First-principles data

At the HISS level, neutral magnesium on the indium site in Mg2InN (space group R-3m, rhombohedral) (periodic cell with 28 atoms) shows a density of states N(E) averaged over approximately E_F ± 0.4 eV of 0.195 states/eV per atom.
At the rVV10 level, TaNb2WTe8 (space group Imm2, orthorhombic) shows a calculated energy gap of 0.00 eV.